Formula	Symmetry	Functional	Result	experiment
BaBiO2F	Pmma, #51	r2SCANh	calculated smallest direct gap 3.76 eV; ρ 6.36 g/cm3	-
sodium borohydride	Ama2, #40	r2SCAN meta-GGA	calculated smallest direct gap 7.04 eV	-
lutetium carbodiimide	P6/mmm, #191	HSE06 hybrid DFT	calculated smallest direct gap 4.13 eV	-
IrB3S3	R-3, #148	HSE06 hybrid DFT	calculated smallest direct gap 3.46 eV	-
Fe5Ti3O12	P1, #1	r2SCAN+U	calculated smallest direct gap 1.08 eV	-
Cs2RbAgI4	I-42m	r2SCAN+rVV10	calculated smallest direct gap 3.61 eV	-
Li2BaSiSe4	Ama2, #40	HSEsol	calculated smallest direct gap 3.54 eV; ρ 4.09 g/cm3; formation energy ΔE_cp relative to the most competing phases 23 meV atom⁻¹	Li2BaSiSe4 (tetragonal, I-42m): band gap = 2.47 eV, density = 4.16 g/cm³ (calculated from X-ray cell)
SiH3I	P21/c, #14	r2SCAN+D4	calculated smallest direct gap 4.70 eV	-